| formula | space group | method | remark | result |
|---|---|---|---|---|
| Hf3NbCN3 | Immm | PBEsol | - | compression modulus 286 GPa |
| AuCoSe2 | P6_3/mmc, No. 194 | r²SCAN+rVV10 | doubtful: it includes the strain energy of another functional's geometry | E_form -0.3 eV atom⁻¹ |
| Nb2V2CN3 | P3m1, No. 156 | PBEsol | - | volume 10 Å³/atom |
| Li2SnGeS4 | Cm, No. 8 | HSE06 | - | volume 22 Å³/atom |
| La2IrRh | Fm-3m | r2SCAN | - | volume 23 Å³/atom |
| HfZrTi2Nb2N6 | Amm2, No. 38 | HSE06 | - | calculated VBM–CBM gap 0.0 eV |
| RuAu5 | Cmmm, No. 65 | r²SCAN+rVV10 | - | calculated VBM–CBM gap 0.0 eV |
| InGaOSe2 | Cc, No. 9 | PBEsol | - | volumetric mass density 4.539 g/cm3; average nearest-neighbor distance 2.093 Å; a-axis lattice constant 10.62 Å; lattice parameter b 8.075 Å; cell parameter along the c axis 7.657 Å; angle β between the conventional lattice vectors a and c 127.0 deg |